Calculated properties

Compound	Symmetry	System	Method	Remark	net magnetization [μ_B/atom]	experimental value
CoNbVO6	P1	-	r2SCAN meta-GGA	-	0.3	-
GaAl2EuSi	I4mm	-	HSE06 hybrid DFT	-	1.4	-
YFe2GeSi	I4mm	+1.5% biaxial strain in the (001) plane	mBEEF	doubtful: it relaxed to a cell whose proportions differ from the given one's by over 8%	1.0	-
GdPd2In	Immm	-	r2SCAN meta-GGA	-	1.8	-
VSe2	R3m	pressure: 2 GPa	DFT-LDA	-	0.1	-
Eu4PtPd	C2/m	-	optB88-vdW+U+SOC	-	4.7	-
SnMnTl2Se4	I-42m	-	CAM-B3LYP	-	0.0	-
Ni7Mn	Fm-3m	biaxial ε∥ = -2.25%, (001) plane	PBEsol+SOC	-	0.9	-
FeMn2Ti3	P4/mmm	biaxial ε∥ = +1.5%, (001) plane	r2SCAN meta-GGA	doubtful	0.4	-
NiCoRuW	Pmmm	+3% biaxial strain in (001), no Poisson relaxation	rev-vdW-DF2	-	0.2	-
Pt3V	Fmmm	-	TM	-	0.2	Pt3V (Cu3Au type, Pm-3m): saturation moment per atom 0.0253 μB (atomically ordered)
IrPd5As	P4/mmm	-	r2SCAN meta-GGA	-	0.3	-
HfMnCl6	R-3	-	r2SCAN meta-GGA	-	0.6	-
Al2PtIr2FeTi2	P-4m2	-	PBEsol+SOC	-	0.0	-
WCr3Sb8	P422	-	HSE06 hybrid DFT	-	0.9	-
K2FeGeTe4	I-42m	-	DFT (PBEsol)	-	0.5	-